crystal & case & method & remark & result \\
\hline
CH3CHCH(a) → CH3CCH(a) + H(a) step on the C49-TiSi2(021) slab terminated by Si (bulk cell with a < c < b) & - & r2SCAN+rVV10//rev-vdW-DF2 & the same calculation in rev-vdW-DF2 missed its lab check & activation barrier from the adsorbed reactant 1.03 eV \\
reaction Al(CH3CH(CH2)CH3)(acac)* → Al(CH3CH(CH2)CH3)* + acac* on Al-terminated θ-CuAl2(001) & acac: acetylacetonate & harmonic transition-state theory on rev-vdW-DF2 & this method missed its lab check on barriers; the surface itself rearranges; DFT didn't follow the whole path & log10 of the backward rate constant in s⁻¹ (300 °C, per site at unit coverages) 9.4 \\
bare W(110) & bis(ethylbenzene)molybdenum adsorbed on a full inhibitor layer of aniline (bound by aniline → C6H6N* + ½ H2; 2.0 per nm²), 1.48 nm² cell, gas at 10 Pa & transition-state theory on r2SCAN+rVV10 & not checked against measurements; a structure isn't fully relaxed; with estimated vibrations & log10 of the equilibrium fractional coverage by the intact molecule, ignoring reactions (250 °C) -3.9 \\
Ru(0001) (clean surface) & reaction Ru(cymene)(chd) → Ru(cymene)* + chd* (Ru(cymene)(chd) = (1,3-cyclohexadiene)(p-cymene)ruthenium) at a full inhibitor layer of acetic acid (bound by AcOH → C2H3O2* + ½ H2; 7.6 per nm²), less one molecule per cell,, 1.57 nm² supercell & rev-vdW-DF2//r2SCAN+rVV10 & not checked against measurements; a surface atom is drawn up, over an unknown barrier; from a constrained structure, not a true saddle; its electronic state is in doubt & transition-state energy (relative to the separated reactants) 7.14 eV; activation barrier (from the adsorbed state) 7.62 eV; shift of the transition-state energy by the inhibitor (inhibited less uninhibited surface, each at its best site) 9.35 eV \\